DFT results

ωB97X-D3(BJ) run on gaseous PdH(hfac)⁻, doublet, anion of: (hexafluoroacetylacetonato)hydridopalladium finished: Hirshfeld charge q(Pd) = 0.18 e, Hirshfeld charge on the terminal H atom bonded to the central Pd = -0.33 e, q_Hirshfeld(hfac) = -0.86 e, Hirshfeld spin density on Pd = 0.84, integrated spin density on the monoatomic H ligand of the central Pd (Hirshfeld partitioning) = 0.09, Hirshfeld spin population on the hexafluoroacetylacetonato ligand = 0.06